Calculated properties

## Cr2F3Cl3 [R3], sheet, 1 layer
rev-vdW-DF2 results
remark: doubtful
electron affinity χ: 4.99 eV